Calculated properties

* amorphous SiOCN with 11 at.% H (Si40O40N18C10H14 model), reaction Si-O + HBr → Si-Br + H-O of one molecule with one Si-O bond, for one 1.63 Å Si–O bond chosen for its low-energy transition state, attacked Si coordinated by 4 O, leaving O by 2 Si, Si–O–Si angle 156°: transition-state theory on r2SCAN+rVV10 (remark: not checked against measurements; the glass is a bond-switching model; no tunnelling or back reaction) log10 of the prefactor in s⁻¹ (including the zero-point term, 25 °C) 10.7, log10 of the rate constant in s⁻¹ (once the molecule is beside the bond, 400 °C) 3.3, log10 of the rate per bond in s⁻¹ (in equilibrium with the gas at 1 bar, 400 °C) 0.7, log10 of the prefactor in s⁻¹ (including the zero-point term, 400 °C) 11.1, log10 of the rate constant in s⁻¹ (once the molecule is beside the bond, 900 °C) 6.7, log10 of the rate per bond in s⁻¹ (in equilibrium with the gas at 1 bar, 900 °C) 2.6
* a-SiC:H with 42 at.% H (modeled as Si40C44H60), reaction Si-CH3 + H2S → Si-SH + CH4 of one molecule with one Si-CH3 bond, one representative site: d(Si–C) = 1.89 Å, attacked Si neighbors 4 C, leaving C neighbors 3 H + 1 Si, ∠Si–C–X = 111°, 111°, 112° from this bond: transition-state theory on r2SCAN+rVV10 (remark: not checked against measurements; the glass is a bond-switching model; no tunnelling or back reaction) log10 of the prefactor in s⁻¹ (including the zero-point term, 900 °C) 13.2